Ni6 Ta1 V2 Zn3 (Cmmm); WC (remark: doubtful: it includes the strain energy of another functional's geometry); formation energy referenced to the P4/mmm phases of VNi₂Zn and TaNi₂Zn: -7.787 meV atom⁻¹